Within PBEsol+SOC, C15 Co2Ta is found to have a mean density of states in a window of roughly ±0.2 eV centred on EF of 1.453 states/eV per atom, a highest spin moment of any atom of 0.364 μ_B and a maximum absolute local orbital moment of 0.029 μ_B.
Within GW (G₀W₀@r²SCAN), C2Br6Se [P21/m] (at 3 GPa) is found to have a theoretical minimum direct band gap of 1.990 eV.
Within r2SCAN meta-GGA, lithium germanide (LiGe2) [R-3m] is found to have a Debye characteristic temperature from elastic data of 316.5 K.
C6Cl4O2 [P21/c] (+1.5% biaxial strain parallel to (001)) was studied in HSE06+D3, where its maximum first-shell bond length around oxygen equals 1.212 angstrom.
Within r2SCAN meta-GGA, Ru3NiAl4 [Cmmm] is found to have a V/N of 12.9 Å³ per atom.
BrOY [R-3m] (cell parameters taken from YOCl) was studied in HSE06+D3, where its stiffness matrix element C33 equals 92.77 GPa, its stiffness matrix element C44 equals 19.77 GPa and its VRH Poisson's ratio equals 0.304.
cobalt gallium oxide (CoGaO3) [P63/mmc] was studied in DFT (PBEsol), where its electron effective mass equals 2.24 mₑ.
ordered La2Ni3AuSi0.5Ge3.5 [I-42m] (-1% biaxial strain parallel to (001)) was studied in DFT (PBEsol), where its V/N equals 17.2 Å³ per atom.